Q: What does DFT-r2SCAN give for rhombohedral ZrMo₂Be₂C₄ (#166)?
A: The density is 6.71 g/cm³, the cohesive energy is 6.49 eV/atom and the states at Fermi level is 0.035 per eV per atom.

Q: What does DFT-r2SCAN give for Sr2AlAsO6 (P63mc)?
A: The density is 5.42 g/cm³ and the cohesive energy is 5.37 eV/atom.

Task: estimate the DFT-r2SCAN result for trigonal CsFeMoO₅ (#144).
Answer: largest atomic moment 3.47 μB, magnetisation 0.00 T and lead of parallel spins over the best other order -318 meV per magnetic atom

Q: What does DFT-r2SCAN give for tetragonal Ca₂LaGaS₅ (#123)?
A: The energy of formation is -1.81 eV per atom.

Q: What does DFT-r2SCAN give for pyrite-type PdAs₂?
A: The net moment is 0.00 μB per atom.

Task: estimate the DFT-PBEsol result for tetragonal Li₂MgTiCu₂Ga₂ (#115).
Answer: energy of formation -0.24 eV per atom

Task: estimate the DFT-PBEsol result for ScVN2 (Fd-3m) (remark: the magnetic order is undecided).
Answer: net moment 0.00 μB per atom

Task: estimate the DFT-r2SCAN result for o'-P2O5 (Pnma).
Answer: density 2.88 g/cm³, energy above competing phases -246 meV/atom and cohesive energy 5.09 eV/atom
Experiment gives it a density of 2.89 g/cm³ (O′ (orthorhombic)). Experiment gives P4O10 (phase not stated) a cohesive energy of 1612.8 kcal/mol (298 K, crystalline, thermochemical).